formula; symmetry; system; theory; remark; result
Zn8Se2Te5S; Pm; -; PET-MAD-S 1.6 (machine-learned potential); -; average volume per atom 25.8 Å³ per atom
W2MoSi6; C2/m; (100)-oriented surface, 7.8 Å thick film; MACE-MPA-0 (machine-learned potential); -; surface energy γ 2.31 J/m2
LiCrSSe; R3m; (11-20)-oriented surface, 7.2 Å thick film; AM05; -; total magnetic moment per atom 0.75 μB/atom
Hf2ZrTiO8; P-4m2; phosphorus substitutional on oxygen (PO) (next to 2 Hf and 1 Ti), on 1 of 16 sublattice sites; DFT (LDA); doubtful; "total magnetic moment per cell 0.123 Bohr magnetons; maximum local spin moment 0.035 Bohr magnetons"